We ran r2SCAN on Mn3Sn [P6_3/mmc, No. 194] and found that its magnetic moment is 2.80 μ_B/atom.

When TaRhCoZn [F-43m, No. 216] is calculated with r2SCAN, the magnetic moment is 0.26 μ_B/atom.

When Fe2InTaO6 [R3, No. 146] is calculated with r2SCAN-L, the magnetic moment is 0.03 μ_B/atom.

We ran HSE06 on SmLa2O4Cl [P4/mmm, No. 123] and found that its magnetic moment is 0.62 μ_B/atom.

When Mn2FeNi3 [P4/mmm] is calculated with mBEEF, the magnetic moment is 1.93 μ_B/atom.

When Fe2PtAl3 [P4/mmm, No. 123] is calculated with r2SCAN+SOC, the magnetic moment is 0.04 μ_B/atom.

We ran TASK on PuRu2 [P63/mmc] (remark: doubtful) and found that its magnetic moment is 1.31 μ_B/atom.

When CoPd4Al5 [P4/mmm, No. 123] is calculated with WC, the magnetic moment is 0.06 μ_B/atom.

When Nb6Cu7 [R-3m, No. 166] (at the lattice parameters of Nb6Pt7) is calculated with optB88-vdW, the magnetic moment is 0.11 μ_B/atom.

When Mn4Ir2Co [R-3m] is calculated with r2SCAN, the magnetic moment is 2.25 μ_B/atom.

We ran r2SCAN+SOC on CeAg3Sb2 [P-3m1, No. 164] and found that its magnetic moment is 0.16 μ_B/atom.

When Cr3As2O8 [P-1] (on the lattice of Cu3As2O8) is calculated with r2SCAN, the magnetic moment is 0.92 μ_B/atom.